| Formula | System | Method | Remark | Intrinsic coercive field from the path's steepest slope (forward) [MV/cm] | Intrinsic coercive field from the path's steepest slope (backward) [MV/cm] |
|---|---|---|---|---|---|
| Pca21 HfO2 with Se replacing 3.12% of the anions | tetragonal-phase-mediated homogeneous ferroelectric switching, Hf32O62Se2 supercell, zero external stress | PBEsol | the same calculation in r2SCAN+rVV10 missed its lab check; the tetragonal structure is distorted; real films switch at far lower fields | 15.7 | 23.1 |
| polar orthorhombic HfO2 (space group Pca2_1) with 6.25% of the cations replaced by Al and 6.25% by Nb | biaxially strained (0%) (001) film, single Hf28Al2Nb2O64 SQS, coherent polarization reversal through the tetragonal structure | LDA | the same calculation in r2SCAN+rVV10 missed its lab check; the tetragonal structure is distorted; real films switch at far lower fields | 14.9 | 15.6 |
| polar Pca2₁ Hf0.25Zr0.75O2 containing Ca on 3.12% of cation sites together with compensating O-site vacancies on 1.56% of O sites | no applied stress, Zr24Hf7CaO63 quasirandom supercell (one configuration), homogeneous reversal via polar-spacer layer interchange | LDA | the same calculation in r2SCAN+rVV10 missed its lab check; real films switch at far lower fields | 8.6 | 8.5 |
| wurtzite AlN with Ga on 16.7% of the cation sites and Y on 16.7% of the cation sites | stress-free, one quasi-random Al32Ga8Y8N48 cell, uniform polarization reversal through the layered hexagonal structure | PBEsol | the same calculation in r2SCAN+rVV10 missed its lab check; real films switch at far lower fields | 25.2 | 25.2 |
| wurtzite ZnS doped with 50% Mg on the cation sites | zero stress, one Zn24Mg24S48 SQS supercell, coherent switching path through the planar layered-hexagonal structure | PBEsol | the same calculation in r2SCAN+rVV10 missed its lab check; real films switch at far lower fields | 23.4 | 23.3 |
| polar Pca2₁ HfO2 containing Gd on 6.25% of cation sites together with compensating O-site vacancies on 1.56% of O sites | (001)-oriented film at +2% epitaxial strain, biaxial, one Hf30Gd2O63 special quasirandom structure, uniform switching through the Pbcm phase, oxygen ions passing through the cation planes | PBEsol | the same calculation in r2SCAN+rVV10 missed its lab check; real films switch at far lower fields | 17.3 | 17.1 |
| polar orthorhombic HfO2 (space group Pca2_1) with 6.25% of the cations replaced by Sc and 3.12% by Mo | no applied stress, Hf29Sc2MoO64 quasirandom supercell (one configuration), homogeneous reversal via polar-spacer layer interchange | r2SCAN | the same calculation in r2SCAN+rVV10 missed its lab check; another path to the same state is lower; real films switch at far lower fields | 19.7 | 17.8 |
| wurtzite Al0.67Sc0.33N with Y on 16.7% of the cation sites | (0001) film at +2% biaxial strain, one quasi-random Al24Sc16Y8N48 cell, uniform polarization reversal through the layered hexagonal structure | PBEsol | the same calculation in r2SCAN+rVV10 missed its lab check; real films switch at far lower fields | 8.6 | 8.7 |
| charge-compensated Al/Gd co-doped polar orthorhombic Hf0.5Zr0.5O2 (Pca2_1) with Al on 3.12% and Gd on 3.12% of cation sites and vacancies on 1.56% of O sites | cell relaxed to zero stress, single Hf15Zr15AlGdO63 SQS, all units switched together through Pbcm, oxygen penetrating the cation planes | r2SCAN | the same calculation in r2SCAN+rVV10 missed its lab check; real films switch at far lower fields | 14.7 | 14.2 |
| wurtzite ZnS doped with 16.7% Cd on the cation sites | zero stress, one Zn40Cd8S48 SQS supercell, coherent switching path through the planar layered-hexagonal structure | r2SCAN | the same calculation in r2SCAN+rVV10 missed its lab check; real films switch at far lower fields | 29.4 | 29.2 |
| wurtzite ZnO with Li on 8.33% of the cation sites and compensating vacancies on 4.17% of the O sites | stress-free, one quasi-random Zn44Li4O46 cell, uniform polarization reversal through the layered hexagonal structure | PBEsol | the same calculation in r2SCAN+rVV10 missed its lab check; real films switch at far lower fields | 17.3 | 16.7 |
| wurtzite GaN with Zn on 16.7% of the cation sites and Hf on 16.7% of the cation sites | (0001) film at -2% biaxial strain, one quasi-random Ga32Zn8Hf8N48 cell, uniform polarization reversal through the layered hexagonal structure | LDA | the same calculation in r2SCAN+rVV10 missed its lab check; real films switch at far lower fields | 39.3 | 38.8 |
| polar Pca2₁ orthorhombic ZrO2 | (011) thin film, -2% biaxial misfit strain, collective polarization reversal with the roles of the polar and spacer layers interchanged | LDA | the same calculation in r2SCAN+rVV10 missed its lab check; real films switch at far lower fields | 9.1 | 9.1 |
| wurtzite AlN with Ga on 8.33% of the cation sites and Y on 8.33% of the cation sites | stress-free, one quasi-random Al40Ga4Y4N48 cell, uniform polarization reversal through the layered hexagonal structure | r2SCAN | the same calculation in r2SCAN+rVV10 missed its lab check; real films switch at far lower fields | 32.2 | 31.5 |
| Nb,N-codoped polar orthorhombic ZrO2 (Pca2₁) with Nb on 6.25% of cation sites and N on 3.12% of anion sites | zero stress, single Zr30Nb2O62N2 SQS, homogeneous polarization switching via the tetragonal phase | LDA | the same calculation in r2SCAN+rVV10 missed its lab check; real films switch at far lower fields | 10.0 | 10.8 |
| wurtzite AlN with 8.33% Ca and 8.33% Zr on the cation sublattice | film orientation (0001), biaxial strain -1%, one Al40Ca4Zr4N48 SQS, switching path: uniform, via layered hexagonal | PBEsol | the same calculation in r2SCAN+rVV10 missed its lab check; real films switch at far lower fields | 32.2 | 30.9 |